| crystal | symmetry | system | functional | remark | result | experiment |
|---|---|---|---|---|---|---|
| rhombohedral CdGeN2 | R3m | (0001) plane strained biaxially by +1% | PET-OMAD-S (machine-learned potential) | - | cell volume per atom 13.6 Å³/atom | - |
| Pt2SSe2Te | - | freestanding sheet | GGA-PBE | doubtful | ionization potential 5.04 eV | - |
| scheelite SrWO4 | I41/a | -4.5% biaxial strain in the (001) plane, other dimensions held | GGA-PBEsol | - | hole effective mass (harmonic mean over directions) 2.044 m_e; E(ε) − E(0) 41.90 meV atom⁻¹; average in-plane stress (σ_xx + σ_yy)/2 (tensile > 0) -11.21 GPa | - |
| Lu2ScAlO6 | I4/m | at 4 GPa | r2SCAN meta-GGA | - | relative volume variation -1.966 % | - |
| tetragonal Fe2Y2O3S3 | P-4m2 | - | GGA-PBEsol | - | cell volume per atom 14.8 Å³/atom | - |
| Al4P3N | P-43m | - | r2SCAN meta-GGA | - | elastic stiffness coefficient c44 81.15 GPa; Voigt-Reuss-Hill Poisson ratio ν_VRH 0.257; H_V (empirical estimate) 9.545 GPa; longitudinal wave speed c_L in a polycrystal 8.678 km s⁻¹; transverse elastic wave velocity in the polycrystal 4.962 km s⁻¹; θ_D^el 633.8 K | - |
| rhombohedral TiZr2Al intermetallic | R-3m | - | GGA-PBE | - | a 4.838 Å; lattice constant c 11.79 Å; D_calc 5.364 g/cm^3; avg. NN distance r_NN 2.942 Å; minimum first-shell coordination distance d_min of Al 2.956 Å; maximum first-shell Al–neighbour separation r_max 2.958 Å | - |
| orthorhombic ordered Si0.5Ge0.5 | Imm2 | (001) plane strained biaxially by +1% | B3PW91 | - | computed VBM–CBM gap 1.10 eV | Si0.5Ge0.5 (alloy, amorphous): optical gap 1.45 eV (film, hydrogenated a-Si,Ge:H, about 50 at.% Ge, glow discharge, Tauc plot) |
| rhombohedral calcium nickel chromium oxide (CaNiCr3O8) | R-3m | - | r2SCAN meta-GGA | - | maximum spin magnetic moment on a single atom 2.280 Bohr magnetons | - |
| Pb4SnSe5 | I4/mmm | +0.75% shear strain between [100] and [001] | GFN1-xTB (tight binding) | - | E(ε) − E(0) 0.074 meV atom⁻¹; τ 0.116 GPa | - |
| PbFCl-type CaHBr | - | (001) plane strained biaxially by +1% | r2SCAN+D3(BJ) | - | lowest zone-center optical phonon frequency (negative if imaginary) 86.16 cm^-1 | - |
| rhombohedral scandium aluminum indium oxide (ScAlIn2O6) | R3 | - | PET-OMAD-S (machine-learned potential) | - | cell volume per atom 11.2 Å³/atom | - |